DFT results

Task: estimate the r2SCAN result for a (110)-oriented cubic MgS2 surface [Pa-3] (8.6 Å film).
Answer: valence band maximum below the vacuum level 5.55 eV

Q: What does r2SCAN+D3(BJ) give for a freestanding sheet of monoclinic WMo3Se4Te4 [Cm] (1 layer) (remark: doubtful)?
A: The valence band maximum below the vacuum level is 5.66 eV.